Calculated properties

crystal	symmetry	case	functional	remark	result
Y₅S₆	C2/m	-	PET-MAD-S 1.6 (machine-learned potential)	-	atomic volume 22.9 Å^3/atom
Ag₂O₃	Fdd2	palladium atom occupying a silver lattice site (Pd(Ag)), on 1 of 12 sublattice sites	SOGGA	-	total magnetic moment per cell 1 μB; maximum site-projected spin moment 0.417 μB
(010)-oriented ordered Ta₀.₅Nb₀.₅Mo surface	Cmm2	4.6 Å thin film	DFT-HSE06	-	work function Φ 4.56 eV
Mn2As2O7	C2/m	-	BLYP+U	not the ground state	maximum site-projected spin moment 4.641 μB
HfZrV4	F-43m	neutral V-on-Zr antisite, 24-atom cell	DFT-r2SCAN	-	mean outward relaxation of the nearest neighbours around the defect -0.091 Å; largest displacement of a host atom 0.117 Å
alpha-MoB2	P6/mmm	(11-20) surface, 6.0 Å film	r2SCAN+rVV10	-	work function Φ 5.38 eV
CaSnTeO₆	P312	-	DFT-r2SCAN	-	a 5.287 Å; c-axis length 5.011 Å; ρ 5.234 g/cc; nearest-neighbor distance averaged over all atoms 2.001 Å; average distance between Te and its 6 nearest neighbours 1.933 Å
(100)-oriented Hf₄Fe surface	I4/m	11.5 Å thin film	HISS	-	net magnetization 0.11 Bohr magnetons per atom
fct CoPt	-	rhodium atom occupying a platinum lattice site (Rh(Pt)), on 1 of 16 sublattice sites	DFT-r2SCAN	doubtful: it includes the strain energy of another functional's geometry	ΔE_sub 0.38 eV
RuIrCo₃	-	(010) film, film thickness ~7 Å, plane indexed on the ordered lattice, Ni replacing the outermost Co atoms	DFT-HSE06	doubtful	work function Φ 4.36 eV
Y₂AgSn	P4/mmm	-	DFT-PBEsol	-	D(E) averaged from about 0.4 eV below to about 0.4 eV above EF 0.801 states/eV per atom; modulus of rigidity (Hill average) 24.93 GPa; Young's modulus E in the Hill approximation 67.01 GPa; elastic stiffness c11 109.3 GPa; elastic stiffness c12 36.73 GPa; elastic stiffness c13 66.80 GPa
ordered Mg₀.₅Cd₀.₅S	Pmc2₁	neutral cadmium antisite on the magnesium site (Cd(Mg)), 32-atom supercell, referenced to the pure elements	DFT-PBEsol	-	defect formation enthalpy ΔHf 1.58 eV